{"compound": "γ′-TiNi₃", "method": "MEAM (force field)", "shear modulus (VRH average) [GPa]": 75.24, "polycrystalline Young's modulus (Hill) [GPa]": 196.2, "elastic stiffness c11 [GPa]": 233.6, "elastic stiffness c12 [GPa]": 133.7, "elastic stiffness c44 [GPa]": 99.03, "Poisson's ratio (Hill)": 0.304}
{"compound": "CoPt", "space_group": "Pmma", "method": "EAM (force field)", "remark": "not the ground state", "shear modulus (VRH average) [GPa]": 51.89, "polycrystalline Young's modulus (Hill) [GPa]": 144.5, "highest zone-center phonon frequency of the computed cell [1/cm]": 258.3, "Poisson's ratio (Hill)": 0.393, "aggregate compressional wave velocity V_P [km s⁻¹]": 4.210, "shear sound speed (polycrystalline) [km s⁻¹]": 1.769, "measured": "CoPt (phase not stated): Young's modulus = 196.13 GPa (tempered after quenching, partly ordered)"}
{"compound": "CuSiP₂", "space_group": "I-42d, No. 122", "method": "PET-MAD-S 1.6 (machine-learned potential)", "shear modulus (VRH average) [GPa]": 26.11, "polycrystalline Young's modulus (Hill) [GPa]": 71.63, "elastic stiffness c11 [GPa]": 112.9, "elastic stiffness c12 [GPa]": 92.47, "elastic stiffness c13 [GPa]": 75.77, "elastic stiffness c33 [GPa]": 123.2}
{"compound": "Ba₂SrGa₃", "space_group": "P-1, No. 2", "method": "PET-OMAD-S (machine-learned potential)", "shear modulus (VRH average) [GPa]": 12.69, "polycrystalline Young's modulus (Hill) [GPa]": 31.96, "highest zone-center phonon frequency of the computed cell [1/cm]": 218.0, "energy of mixing ΔE_mix (reference states: BaGa and SrGa, both in space group R-3m) [meV/atom]": -1.633, "Poisson's ratio (Hill)": 0.259, "aggregate compressional wave velocity V_P [km s⁻¹]": 2.998}
{"compound": "VTa5Pt2", "space_group": "P-4m2", "method": "MACE-MPA-0 (machine-learned potential)", "shear modulus (VRH average) [GPa]": 107.5, "polycrystalline Young's modulus (Hill) [GPa]": 285.8, "elastic stiffness c11 [GPa]": 458.9, "elastic stiffness c12 [GPa]": 182.4, "elastic stiffness c13 [GPa]": 191.0, "elastic stiffness c33 [GPa]": 471.9}
{"compound": "Ga₇P₄As₂Sb", "space_group": "R3m, No. 160", "method": "DFT-PBEsol", "shear modulus (VRH average) [GPa]": 43.34, "polycrystalline Young's modulus (Hill) [GPa]": 108.5, "elastic stiffness c11 [GPa]": 136.1, "elastic stiffness c12 [GPa]": 44.92, "elastic stiffness c13 [GPa]": 35.51, "elastic stiffness c33 [GPa]": 149.3}
{"compound": "AlGa2As2Sb", "space_group": "P3m1", "method": "PET-OMat-S (machine-learned potential)", "shear modulus (VRH average) [GPa]": 32.53, "polycrystalline Young's modulus (Hill) [GPa]": 81.06, "elastic stiffness c11 [GPa]": 98.61, "elastic stiffness c12 [GPa]": 30.53, "elastic stiffness c13 [GPa]": 26.71, "elastic stiffness c33 [GPa]": 113.5}
{"compound": "PbLaKSeTe₂", "space_group": "Cmcm, No. 63", "method": "MACE-MPA-0 (machine-learned potential)", "shear modulus (VRH average) [GPa]": 4.64, "polycrystalline Young's modulus (Hill) [GPa]": 12.53, "Poisson's ratio (Hill)": 0.351, "aggregate compressional wave velocity V_P [km s⁻¹]": 1.969, "shear sound speed (polycrystalline) [km s⁻¹]": 0.944, "Debye temperature derived from elastic moduli [K]": 93.78}